Task: estimate the rev-vdW-DF2 result for the reaction Ru(C2H5)Cp(CO)2* → Ru(C2H5)(CO)2* + (Cp)* on Ru(10-15) (remark: this method puts whole depositions too far uphill).
Answer: reaction energy for separately adsorbed reactants and products -1.96 eV

Task: estimate the r²SCAN result for a Zn atom (with a share of the trapped electrons; neighbours O at 2.05, 2.14 and 2.14 Å; nearest metal Ga at 2.46 Å; 2.31 Å from the defect) at interstitial H (charge -1; as a hydroxyl; nearest metals Ga at 2.3 Å, Zn at 2.3 Å, Zn at 2.4 Å, Zn at 2.6 Å and Zn at 2.7 Å) in amorphous Ga-Zn-O with Ga:Zn = 1:2 (remark: a learned potential made the glass; metals trap two of the electrons, and in HSE06 such forms are almost never as stable as charge +1; includes a lasting rearrangement of the glass).
Answer: increase in s-electron count within the atomic sphere relative to the same atom without the defect 0.07

Q: What does RPBE on r2SCAN+rVV10 geometries give for a shorted capacitor of polar (Pca21) Hf0.5Zr0.5O2 (001) between Ti-ended TiN(111) electrodes (8 cation planes thick, ordered alloy, rock-salt TiN strained to fit the film, abrupt single-domain model, polarization counted from cubic fluorite, with 1 O removed for each outermost cation at its top interface) (remark: not checked against measurements; a band edge is near the Fermi level in r2SCAN+rVV10, so carriers may spill into the film; such voltages were far off in lab checks, mostly with the wrong sign)?
A: The built-in potential difference at zero D field (electron SBH, top minus bottom) is -0.04 V.

Task: estimate the LAK on r2SCAN geometries result for a Zn atom (bonded to 4 O; 2.91 Å from the defect) at interstitial H (charge +1; as a hydroxyl; nearest metals Ga at 2.4 Å, Zn at 2.4 Å, Zn at 2.6 Å, Zn at 2.9 Å and Zn at 3.2 Å) in amorphous InGaZnO4 (cooled at 270 K/ps) (remark: such values missed their lab check; a learned potential made the glass).
Answer: ⁶⁷Zn quadrupole coupling C_Q (eQV_zz/h) -24.4 MHz

Q: What does PBEsol ΔSCF on r2SCAN+rVV10 geometries give for a surface Ni atom (bonded to H and 4 Si, and to Si of the adsorbate; 0.2 Å above the adsorbate-free surface's top heavy atom) beside reacted trisilylamine (split into H7NSi3 (on Ni and Si), H (on Si) and H (on Ni)) on bare NiSi(010), in the setting Pnma, whose b is the shortest axis (coverage 0.89 per nm²) (remark: its lab check passed, but had no case like this; the thin slab distorts; the surface is metastable, as it has a lower form; its calibration, in a metal, may not carry over; other products may be lower)?
A: The binding energy of the Ni 2p3/2 photoemission line (zero at the Fermi level, calibrated using one measured line) is 853.74 eV.

Task: estimate the HSE06 on r2SCAN geometries result for a Ga atom (neighbours O at 1.85, 1.88, 1.89 and 1.96 Å; nearest metal Ga at 2.93 Å; 5.03 Å from the defect) at an O vacancy holding two H (charge +1; as H2; the missing O was bonded to 3 Ga; nearest metals Ga at 1.9 Å, Ga at 2.4 Å, Ga at 2.8 Å, Ga at 3.0 Å and Ga at 3.2 Å) in In-Ga-Zn oxide (amorphous, 1:4:1 metal atomic ratio) (remark: not checked against measurements; a learned potential made the glass; this method's Ga and In couplings were 30 to 70% too small in two measured radicals; the isotropic part lacks core polarization; this form is never the stable one in HSE06).
Answer: ⁶⁹Ga isotropic hyperfine coupling constant 49.4 MHz, smallest-magnitude ⁶⁹Ga A-tensor principal value 48.1 MHz, intermediate-magnitude principal component of the gallium-69 hyperfine interaction 48.3 MHz and ⁶⁹Ga HFC tensor principal value of greatest magnitude 51.9 MHz

Q: What does r2SCAN on r2SCAN+rVV10 geometries give for an isolated slab with 10 metal-atom layers built from bulk ferroelectric Pca21 Hf0.5Zr0.5O2 in the (101) orientation (polarization along the c axis, alternating Hf/Zr layers, bare surfaces) (remark: not checked against measurements; includes the effect of the field from its faces' net charge)?
A: The surface excess energy per unit area relative to the parent crystal, averaged over both sides is 2.006 J/m2 and the energy with respect to the bulk monoclinic (P21/c) phase is 515.3 meV per cation.

Task: estimate the r²SCAN result for interstitial H near the interface of SiO2 on Si(001) under 1.5% biaxial tension (amorphous SiO2 layer, 0.4 Å away from interface 1, bonded to 1 silicon when the charge is +1 and to 1 hydrogen when it is -1) (remark: one site in one model; one charge is only metastable; includes a wider rearrangement of the stack; the defect moves or rebonds away from this site; not converged with the cell's size; its depth differs with its charge; the same calculation in HSE06 missed its lab check).
Answer: defect level (+1/-1) above E_V of silicon 0.73 eV

Task: estimate the harmonic transition-state theory on optB88-vdW//rev-vdW-DF2 result for the reaction cyclo[CH(CH3)CH2CH2CH2CH2CH2]* → cyclo[C(CH3)CH2CH2CH2CH2CH2]* + H* on Mo(110) (remark: the same calculation in rev-vdW-DF2 missed its lab check on barriers).
Answer: log10 k_fwd (s⁻¹) at 200 °C 3.2, log10 k_fwd (s⁻¹) at 300 °C 4.8, log10 k_fwd (s⁻¹) at 400 °C 5.9, log₁₀(k_−1/s⁻¹), reverse step, per site with θ = 1 for each reacting adsorbate, T = 300 °C 5.4 and log10 of the reaction probability per incident gas molecule at 300 °C -4.0

Q: What does rev-vdW-DF2//r2SCAN+rVV10 give for the reaction O-H* + SiH3(NSi2H6) → O-SiH3* + disilazane (first ligand exchange) on monoclinic HfO2(-111) ALD starting surface with 2.3 terminal hydroxyls and 2.3 bridging hydroxyls (OH) per nm² (cell cross-section 1.31 nm² parallel to the surface) (remark: not checked against measurements; other bonds change too)?
A: The energy of reaction between isolated reactants and isolated products is -0.47 eV, the reaction energy from separated reactants to adsorbed products, before desorption is -0.77 eV and the energy required to desorb the gaseous product is 0.30 eV.

Q: What does LAK on r2SCAN geometries give for β-Ga2O3 (C2/m) with Cl on 5.56% of the O sites (3.2×10²¹ cm⁻³) (periodic array of neutral dopants, site beside 3 Ga (1 of them tetrahedral), at the undoped r2SCAN lattice, no spin-orbit coupling) (remark: not checked against measurements)?
A: The v_doped/v_undoped (band velocity at the Fermi surface, supercell folding corrected) is 0.94, the Bloch spectral weight of the unfolded band at the Fermi level E_F is 86 %, the chlorine admixture in the band at the Fermi energy is 2.5 % and the projected weight of the undoped band on the atom to be replaced, at the Fermi surface is 3.2 %.

Task: estimate the r2SCAN on HSE06 geometries result for a vacancy on the oxygen sublattice (V(O)) in monoclinic gallium oxide (charge +1, spin 1/2, on the O site with 3 Ga at a mean 1.91 Å, about Cs symmetry, nucleus: Ga with 3 O at 1.84 to 1.87 Å, with the most spin) (remark: this charge is never the stable one).
Answer: ⁶⁹Ga quadrupolar coupling constant C_Q 23.5 MHz and N↑ − N↓ in the atom's Voronoi cell 0.431 electrons

Task: estimate the r2SCAN with spin–orbit coupling + Boltzmann transport with a constant mean free path result for pašavaite (Pd3Pb2Te2) (relaxed using the r2SCAN functional, a the shortest axis and b the longest) (remark: the same calculation in r2SCAN missed its lab check).
Answer: apparent carrier density 1/(e·abs(⟨R_H⟩)) at 295 K 1.91 ×10²² cm⁻³ and μ_H/λ at 295 K (mean free path λ in nm) 0.945 cm² V⁻¹ s⁻¹

Task: estimate the r2SCAN+rVV10 result for the reaction O-[C3H7Cl2Si]* + MoO2Cl2 → O-MoOCl2(O[C3H7Cl2Si])* at a full inhibitor layer of trichloro(propyl)silane (bound by Si(nPr)Cl3 + H* → SiC3H7Cl2* + HCl; 2.7 per nm²) on amorphous Al2O3 surface bearing 7.2 OH groups per nm² (cell footprint 1.11 nm²) (remark: not checked against measurements; one patch of a glass that a learned potential made; the slab has a lower form).
Answer: adsorbed-product state energy with respect to the isolated reactants -1.00 eV

Task: estimate the r2SCAN-D4/SMD//B3LYP-D4 result for aqueous-phase scission of the yttrium–oxygen bond in Y(OH)2(H2O)-OY(OH)2(H2O) (a molecular model for Y2O3) by the OH⁻ ion (reactants plus 3 explicit H2O, etchant conc. 1 M, hydrolysis route) (remark: this method missed its lab check; includes the metal's uptake of water; the metal may hold too few waters; forms with a further bridge, which can be much lower, were left out).
Answer: relative Gibbs energy of the pre-reactive complex (25 °C, separated reactants as zero) -76.7 kJ mol⁻¹, Gibbs energy of the activated complex for yttrium–oxygen bond rupture minus that of the isolated reactants at 25 °C -46.0 kJ mol⁻¹ and Gibbs free energy of the product complex relative to the separated reactants at 25 °C -50.4 kJ mol⁻¹

Q: What does r2SCAN+rVV10 give for an N atom (in C11H22HfN3; bonded to 2 C and Hf; one of 2 alike) of reacted HfCp(NMe2)3 (split into C11H22HfN3 (on Al and Ru) and H (on Ru)) on pristine RuAl(110) (1.00 nm⁻² coverage) (remark: other products may be lower)?
A: The shortest N–C bond is 1.44 Å, the largest bond length d(N–C) is 1.46 Å, the length of the N–Hf bond is 2.04 Å and the vertical distance above the highest heavy atom of the adsorbate-free surface is 3.8 Å.